Computed values

- Cs2H4Pd (P4_2/mnm, no. 136): HSE06 computed band gap 4.19 eV
- Ba3Nb2O9Sr (P-3m1, no. 164), Nb-site Au (AuNb), substitution level 1/4: r2SCAN+rVV10 (remark: doubtful: it includes the strain energy of another functional's geometry) substitution energy 10.78 eV
- Ag2Cu6Ni3Rh (I4mm, no. 107): r2SCAN density of states within about 0.4 eV of the Fermi level 0.851 states/eV per atom, spin polarisation near the Fermi level -45.97 %, largest spin moment on one atom 0.711 μB, energy of mixing from Rh2AgCu3 and Ni2AgCu3 in the P4/mmm structure 1.686 meV/atom
- Pb3Se2Sn3Te4 (Cm, no. 8), neutral Pb on the Te site (PbTe) (site 2 of 4), pure-element reservoirs, 36-atom supercell: HSE06 (remark: doubtful: it includes the strain energy of another functional's geometry) formation energy 2.19 eV